{"compound": "α-Al2O3 with a fluorinated (0001) facet carrying bridging fluorine at an areal density of 15.3 nm⁻²", "system": "surface Al atom (bonded to 3 F and 3 O; 0.8 Å below the surface's top heavy atom; one of 14 alike)", "method": "r²SCAN on r²SCAN+rVV10 geometries", "ground-state q_Bader(Al) [e]": 2.53, "Bader charge on core-ionised Al, counting the hole's positive charge [e]": 3.06, "difference between the highest and lowest initial-state Al 2p3/2 shifts of like atoms [eV]": 0.26}